Computed values

Within r²SCAN+D3(BJ), As₂Se₃ (C2/m, no. 12) (+2% uniaxial strain parallel to [010]) is found to have a strain energy of 2.657 meV/atom and a uniaxial stress σ (positive in tension) of 1.770 GPa.
Within MEAM (force field), Pd₅Cu (Cmmm, no. 65) (+1.5% biaxial (001) strain at constant perpendicular cell length) is found to have a strain energy of 7.365 meV/atom and a mean in-plane stress (negative in compression) of 5.351 GPa.
Within r²SCAN+D3(BJ), Hf₂ZrSn₂Se₁₀ (P3̄m1, no. 164) ((0001) biaxial strain, ε = +1%) is found to have a strain energy of 2.136 meV/atom and a mean in-plane stress (negative in compression) of 1.357 GPa.
Sr₃MoO₆ (P2₁/c, no. 14) ((100) biaxial strain, ε = -2%) was studied in CHGNet 0.3.0 (machine-learned potential), where its strain energy equals 3.870 meV/atom and its mean in-plane stress (negative in compression) equals -1.922 GPa.
Within DFT (r2SCAN), InSb (Cmcm) (+3% shear strain between [010] and [100]) (remark: doubtful) is found to have a strain energy of 1.818 meV/atom.
Within hybrid DFT (HSE06), Y₃CuSe₆ (P1̄, no. 2) (+2% uniaxial strain parallel to [001]) is found to have a strain energy of 1.954 meV/atom and a uniaxial stress σ (positive in tension) of 1.220 GPa.
C₅FeO₅ (C2/c, no. 15) ((001) biaxial strain, ε = -2%) was studied in r²SCAN+D3(BJ), where its strain energy equals 0.676 meV/atom and its mean in-plane stress (negative in compression) equals -0.393 GPa.
Within MACE-MPA-0 (machine-learned potential), MnB₄ (Pnnm, no. 58) (+0.75% uniaxial strain parallel to [001]) is found to have a strain energy of 0.372 meV/atom and a uniaxial stress σ (positive in tension) of 2.171 GPa.